| crystal | case | functional | remark | result |
|---|---|---|---|---|
| clean p(2×2)-reconstructed Si$_{0.5}$Ge$_{0.5}$(100) surface with asymmetric dimers | surface Ge atom (bonded to 3 Si, and to Zn of the adsorbate; 0.4 Å below the adsorbate-free surface's top heavy atom) beside reacted ZnEt2 (split into C2H5Zn (on Ge) and C2H5 (on Si)), coverage 0.82 per nm² | PBEsol ΔSCF on r2SCAN+rVV10 geometries | its lab check passed, but had no case like this; one random arrangement of the alloy; a 3p hole stands in for the 3d one; other products may be lower | Ge 3d5/2 core-level binding energy (CLBE, from the surface's pre-adsorption vacuum level, aligned to one measured peak) 33.84 eV; Ge 3d5/2 chemical shift referenced to the substrate's own Ge 3d5/2 line -0.08 eV |
| bare Ge(100) in the p(2×2) buckled-dimer reconstruction | surface Ge atom (bonded to 3 Ge, and to N of the adsorbate; 0.6 Å below the adsorbate-free surface's top heavy atom) beside the adsorbed product of the step Hf(NMe2)3* → Hf(NMe2)2* + NMe2* (earlier: Hf(NMe2)4 dissociates at its bond to NMe2), coverage 0.78 per nm² | r2SCAN ΔSCF on r2SCAN+rVV10 geometries | its lab check passed, but had no case like this; a 3p hole stands in for the 3d one; the product may have lower forms | Ge 3d5/2 core-level binding energy (CLBE, from the surface's pre-adsorption vacuum level, aligned to one measured peak) 34.32 eV; Ge 3d5/2 chemical shift referenced to the substrate's own Ge 3d5/2 line 0.52 eV; initial-state part of BE(Ge 3d5/2) − BE(substrate Ge 3d5/2) 0.50 eV; core-hole screening contribution to the Ge 3d5/2 BE shift relative to the substrate signal 0.02 eV |